Computed values

Calculations on a neutral Au_i center in Al7AuSr2 (P4mm, tetragonal) (40 atoms per supercell) with optB88-vdW yield a mean density of states in a window of roughly ±0.4 eV centred on EF of 0.314 states/eV per atom.

With GGA-PBEsol, we obtain for a Ca_La center (site 1 of 2) in CoLa2Si (R3m, rhombohedral) (substitution level 1/14) a mean density of states in a window of roughly ±0.4 eV centred on EF of 1.165 states/eV per atom.

With HSE, we obtain for CuAgSrSi2 (I-4m2, tetragonal) a mean density of states in a window of roughly ±0.4 eV centred on EF of 0.265 states/eV per atom.

With rev-vdW-DF2, we obtain for a Rh_Ir center in Ir2LaB2N (I4/mmm, tetragonal) (substitution level 1/10) a mean density of states in a window of roughly ±0.4 eV centred on EF of 0.187 states/eV per atom.

Calculations on a Bi_Se center (site 4 of 5) in V2Hf3Se10 (P-1, triclinic) (substitution level 1/20) with rVV10 yield a mean density of states in a window of roughly ±0.4 eV centred on EF of 0.459 states/eV per atom, a spin polarisation in the vicinity of the Fermi level of 60.26 %, a total spin magnetic moment of the cell of 5.981 Bohr magnetons and a largest local spin magnetic moment μ_spin of 1.561 Bohr magnetons.

With r²SCAN, we obtain for a Ti_Nb center in L10 IrNb (substitution level 1/16) a mean density of states in a window of roughly ±0.4 eV centred on EF of 0.805 states/eV per atom.

With HISS, we obtain for an Al_Ni center in CuNi2Mo (P4/mmm, tetragonal) (substitution level 1/16) a mean density of states in a window of roughly ±0.4 eV centred on EF of 0.424 states/eV per atom.

Calculations on an Al_Cd center in Cs2Cd2AsBi (P4mm, tetragonal) (substitution level 1/8) with r²SCAN yield a mean density of states in a window of roughly ±0.4 eV centred on EF of 0.116 states/eV per atom.

With GGA-PBEsol, we obtain for a neutral V_Cu center (site 2 of 4) in Cu7Ir (P4/mmm, tetragonal) (32 atoms per supercell) a mean density of states in a window of roughly ±0.4 eV centred on EF of 0.630 states/eV per atom.

Calculations on a neutral Mg vacancy (next to 2 Mg and 6 Zn) in Mg4Zn3 (R-3) (28-atom cell) with r²SCAN yield a mean density of states in a window of roughly ±0.4 eV centred on EF of 0.298 states/eV per atom.

Calculations on a neutral N-on-C antisite in Hf2CN (R3m) (28-atom cell) with r2SCAN+D3(BJ)-ATM yield a mean density of states in a window of roughly ±0.4 eV centred on EF of 0.295 states/eV per atom.

With N12, we obtain for a neutral V_Ti center (site 4 of 4) in AlCuTi2 (P3m1, trigonal) (32 atoms per supercell) a mean density of states in a window of roughly ±0.4 eV centred on EF of 0.949 states/eV per atom.

With r2SCAN+D3(BJ), we obtain for Pt4IrSc5 (P4/mmm, tetragonal) a mean density of states in a window of roughly ±0.4 eV centred on EF of 0.563 states/eV per atom.

Calculations on a neutral Sn_Pt center (next to 3 Pt and 3 Sn) in SnInPt4Ba2 (P-3m1, trigonal) (32 atoms per supercell) with r2SCAN+SOC yield a mean density of states in a window of roughly ±0.4 eV centred on EF of 0.416 states/eV per atom.

With HSE, we obtain for Al3Cu4Ag (Pmma, orthorhombic) a mean density of states in a window of roughly ±0.4 eV centred on EF of 0.197 states/eV per atom.

With LDA, we obtain for a S_As center in NiAs-type AlAs (P6_3/mmc, hexagonal) (16.7% S doping) a mean density of states in a window of roughly ±0.4 eV centred on EF of 0.169 states/eV per atom.

With r²SCAN, we obtain for Ba2SrCa (F-43m) a mean density of states in a window of roughly ±0.4 eV centred on EF of 1.389 states/eV per atom.

With HSE, we obtain for a Pd_Ir center in IrMo3 (Pm-3n, cubic) (substitution level 1/8) a mean density of states in a window of roughly ±0.4 eV centred on EF of 0.878 states/eV per atom.

Calculations on a Sn_Ti center in GaV2Ti2S8 (Imm2, orthorhombic) (substitution level 1/4) with GGA-PBEsol yield a mean density of states in a window of roughly ±0.4 eV centred on EF of 0.450 states/eV per atom, a spin polarisation in the vicinity of the Fermi level of 7.31 %, a total spin magnetic moment of the cell of 3.191 Bohr magnetons and a largest local spin magnetic moment μ_spin of 1.115 Bohr magnetons.

With r2SCAN+SOC, we obtain for a neutral Sc-on-As antisite in Sc2SnAs (R-3m) (28-atom cell) a mean density of states in a window of roughly ±0.4 eV centred on EF of 0.662 states/eV per atom.

Calculations on Ir2RhCoAl4 (R-3m) with GGA-PBEsol yield a mean density of states in a window of roughly ±0.4 eV centred on EF of 0.373 states/eV per atom.

Calculations on an As_Mn center in Heusler GaMnCo2 (Fm-3m, cubic) (12.5% As doping) with r²SCAN yield a mean density of states in a window of roughly ±0.4 eV centred on EF of 0.714 states/eV per atom, a spin polarisation in the vicinity of the Fermi level of 2.83 %, a total spin magnetic moment of the cell of 34.5 Bohr magnetons and a largest local spin magnetic moment μ_spin of 3.223 Bohr magnetons.

Calculations on Zn2Ni9Sb (P4/mmm, tetragonal) with SOGGA yield a mean density of states in a window of roughly ±0.4 eV centred on EF of 1.082 states/eV per atom, a spin polarisation in the vicinity of the Fermi level of -30.53 % and a largest local spin magnetic moment μ_spin of 0.422 Bohr magnetons.

Calculations on a neutral In vacancy in YNi4In (F-43m) (24-atom cell) with HSE yield a mean density of states in a window of roughly ±0.4 eV centred on EF of 0.513 states/eV per atom.